Crystal, Space group, System, Method, Remark, Result
O* + NH3* → OH* + NH2* on Si-terminated TaSi2(10-12), -, -, rev-vdW-DF2, "this method missed its lab check; the surface itself rearranges; the barrier may be too low, as DFT didn't follow the whole path", reaction barrier referenced to the separately adsorbed reactants 0.80 eV
amorphous In-Ga-O with In:Ga = 3:1, -, "O atom (of a hydroxyl; neighbours Ga at 1.90 Å (which has 3 O), In at 2.09 Å (6 O); H at 0.972 Å; 0.97 Å from the defect) at interstitial H (charge -1; as a hydroxyl; nearest metals Ga at 2.5 Å, In at 2.6 Å, In at 2.9 Å, Ga at 3.0 Å and In at 3.1 Å)", r2SCAN, "such values missed their lab check; a learned potential made the glass; metals trap two of the electrons, and in HSE06 such forms are almost never as stable as charge +1; the sign means little, as η is near 1", ¹⁷O quadrupole coupling C_Q (eQV_zz/h) 6.84 MHz; EFG asymmetry parameter η 0.89
"boron-doped GaN, hexagonal BN-like polymorph with planarity enforced, 16.7% cation-site doping", -, "in-plane lattice fixed to that of wurtzite (0001) at +2% biaxial strain, one Ga40B8N48 special quasirandom structure", r²SCAN+rVV10, -, average Bader charge of Ga 1.69 e; average Bader charge of B 2.26 e; average Bader charge of N -1.78 e
low-density amorphous structure of InGaZnO4 at 5.24 grams per cubic centimetre, -, "O atom (neighbours Ga at 1.87 Å (which has 3 O), Ga at 2.01 Å (5 O), In at 2.02 Å (4 O); 3.29 Å from the defect) at an O vacancy (charge +1; the missing O was bonded to 1 Ga and 3 Zn; nearest metals Ga at 1.8 Å, Zn at 2.5 Å, Zn at 2.5 Å, Zn at 2.7 Å and Zn at 3.7 Å)", LAK on r²SCAN geometries, a learned potential made the glass; this form is never the stable one in HSE06, s-projected atomic spin population (PAW sphere) 0.006 electrons; np↑ − np↓ within the atomic PAW sphere 0.050 electrons
gas-phase dissociative electron attachment e⁻ + ZnH(hmds) → ZnH + hmds⁻, -, hmds: bis(trimethylsilyl)amido, PBE0-D3(BJ)//ωB97X-D3(BJ), not checked against measurements, "Eth (thermochemical, 0 K) 1.44 eV"
Si–Br bond rupture in liquid water by H2O attack on SiH2(SiH3)–Br (a model cluster for halogen-etched Si), -, "associative mechanism, in pure water, 3 extra water molecules treated explicitly", ωB97M-V/C-PCM//B3LYP-D4, "this method missed its lab check; no saddle was found, so a constrained structure stands in for it", Gibbs free energy of the first transition state (Si-O bond formation) relative to the separated reactants at 25 °C 27.5 kJ/mol
a free-standing (100) film of 8 cation layers cut from polar orthorhombic (Pca21) ZrO2, -, "polar axis c, with 2 H2O taken up on each face per 26 Å² cell", r²SCAN+rVV10, not checked against measurements, percent change in the distance between cation planes 1 and 2 with respect to the bulk (counting inward from each surface and averaging the two) 0.9 %; percent change in the distance between cation planes 2 and 3 with respect to the bulk (counting inward from each surface and averaging the two) 0.1 %; percent change in the distance between cation planes 3 and 4 with respect to the bulk (counting inward from each surface and averaging the two) 0.1 %; percent change in the distance between cation planes 4 and 5 with respect to the bulk (counting inward from each surface and averaging the two) 0.1 %
YCuAs2, No. 129, r2SCAN-relaxed structure, r²SCAN + Boltzmann transport with a constant mean free path, not checked against measurements, "transverse ordinary magnetoresistance Δρ/ρ0 (three-axis mean, B × mean free path = 100 T·nm) 1.2 %; transverse ordinary magnetoresistance Δρ/ρ0 (three-axis mean, B × mean free path = 1000 T·nm) 49 %; longitudinal Lorentz-force magnetoresistance Δρ/ρ0 (three-axis mean, B × mean free path = 100 T nm) 0.39 %; longitudinal Lorentz-force magnetoresistance Δρ/ρ0 (three-axis mean, B × mean free path = 1000 T nm) 5.2 %"
Ta(NtBu)(NEtMe)3 adsorbed on bare Cu(111), -, 0.67 intact molecules per nm², r²SCAN+rVV10, this method missed its lab check, "energy of adsorption, negative when adsorption is favorable -2.05 eV"
hcp Co, P63/mmc, "interstitial C, in the lowest form on its migration path", PBEsol, -, solute local moment 0.0 Bohr magnetons; change in total magnetic moment due to the defect -2.9 Bohr magnetons
InAl7N8, No. 8, "point defect Mo_i, alloy with an ordered atomic arrangement", DD-RSH-CAM, -, nearest-neighbor Mo-N distance (charge state +5) 1.76 Å; nearest-neighbor Mo-N distance (charge state +4) 1.76 Å; nearest-neighbor Mo-N distance (charge state +3) 2.08 Å; nearest-neighbor Mo-N distance (charge state +2) 2.10 Å; nearest-neighbor Mo-N distance (charge state +1) 2.23 Å; nearest-neighbor Mo-N distance (charge state 0) 2.25 Å
CCC* → C2* + C* on Si-terminated PtSi(011) (b < a < c setting), -, -, RPBE//rev-vdW-DF2, "the surface itself rearranges; the barrier may be too low, as DFT didn't follow the whole path", "intrinsic activation energy of the surface step, from the adsorbed reactant 2.62 eV"
"amorphous multicomponent oxide with In, Ga and Zn cations in a mole ratio of 4:1:1", -, "H atom (neighbours Ga at 1.79 Å (which has 4 O), In at 1.84 Å (5 O); nearest O at 2.47 and 2.49 Å) at an O vacancy holding one H (charge 0; as H on metal; the missing O was bonded to 1 In and 2 Ga; nearest metals In at 1.9 Å, Zn at 2.0 Å, In at 2.4 Å, In at 2.5 Å and Ga at 3.4 Å)", r2SCAN, not checked against measurements; a learned potential made the glass; the structure isn't a minimum in HSE06; this form is never the stable one in HSE06, ¹H isotropic hyperfine parameter a 9.1 MHz; A_min(¹H) (hyperfine principal value of smallest magnitude) 8.3 MHz; intermediate-magnitude principal value of the ¹H hyperfine tensor 8.6 MHz; ¹H A-tensor principal value (largest by absolute value) 10.4 MHz
Pb2ZrTiO6 (PZT 50/50), No. 160, point defect Al_i, HSE06, a lower state may be missing; a charge may not be stable; the host's gap is unsure; this method missed its lab check, E(2+/3+) - E_VBM 3.27 eV; E_CBM - E(2+/3+) 0.66 eV
product complex for the gas-phase ligand-exchange reaction MoO2I2 + SiH(CH3)3 → MoH(O)2I + SiI(CH3)3, -, singlet state, ωB97M-V//ωB97X-D3(BJ), not checked against measurements, relative enthalpy at 298 K (vs. separated reactants) 4.9 kJ/mol
clean Mo(110), -, "reaction InCp → C5H4In* + H* (by C-H scission; InCp = (cyclopentadienyl)indium), supercell area of 1.12 nm²", r²SCAN+rVV10, not checked against measurements, ΔE_rxn (separated reactants → adsorbed products) -3.44 eV